Calculations on alpha-Sr3(PO4)2 [R-3m] with r2SCAN meta-GGA yield a density of 4.52 g cm⁻³, a formation energy with respect to competing phases of -48 meV atom⁻¹ and a cohesive energy (E_coh) of 5.84 eV atom⁻¹. In experiments on Sr3(PO4)2 (R-3m), the density is 4.53 g/cm³ (trigonal).
Calculations on VMnC [P4/nmm] with r2SCAN meta-GGA yield a formation energy from the elements of -0.4 eV atom⁻¹.
With r2SCAN+rVV10, we obtain for LaZnSiSb [Cmcm] a formation energy from the elements of -0.7 eV atom⁻¹.
With HSE06+D3, we obtain for S2N2 [P2_1/c] a theoretical energy gap of 3.9 eV.
With r2SCAN meta-GGA, we obtain for FeCo2Rh3 [Cmmm] a shear modulus G of 93 GPa and a modulus of elasticity of 244 GPa.
Calculations on LaTa2NbN6 [P-1] with r2SCAN meta-GGA yield a density of 7.98 g cm⁻³, a formation energy with respect to competing phases of -44 meV atom⁻¹ and a cohesive energy (E_coh) of 6.89 eV atom⁻¹.
With r2SCAN+rVV10, we obtain for Nb3InBi [I4/mmm] a largest local moment of 0.17 μ_B, a Js of 0.00 T, an unsigned degree of spin polarisation at EF of 0.00 % and an E(lowest non-FM order) − E(FM) of -5 meV per magnetic atom.
Calculations on ZnAl2B2ON4 [P2_1] with r2SCAN meta-GGA yield an average volume per atom of 10 Å³ per atom.
With HSE06 fit to orders, we obtain for BaPbAc2Ni2Ru2O12 [R-3] (transition: either) a θCW (HSE06, fit to magnetic configurations) of 157 K.
With r2SCAN meta-GGA, we obtain for Mo4Si [P213] a formation energy from the elements of 0.0 eV atom⁻¹.
With r2SCAN+U+rVV10, we obtain for AgVNO5 [P-1] a theoretical energy gap of 0.8 eV.
Calculations on chalcopyrite AgAlTe2 with r2SCAN meta-GGA yield a density of 5.27 g cm⁻³, a formation energy with respect to competing phases of -46 meV atom⁻¹ and a cohesive energy (E_coh) of 3.19 eV atom⁻¹.